Computed values

Calculations on the (1 0 0) In1 Pd2 Th2 surface [No. 127] (slab thickness = 7.8 Å) with HSE06 yield a calculated band gap of 0.00 eV.
Calculations on the (1 0 0) As1 Cr3 N1 surface [No. 140] (slab thickness = 7.9 Å) with r2SCAN+rVV10 (remark: doubtful) yield a calculated band gap of 0.00 eV.
With r2SCAN, we obtain for Co3 Si2 [No. 164] a calculated band gap of 0.00 eV.
Calculations on a film with its surfaces parallel to the (010) planes of Co5 Fe1 (around 10 angstroms thick, outermost cobalt swapped out for nickel) with PBEsol yield a calculated band gap of 0.00 eV.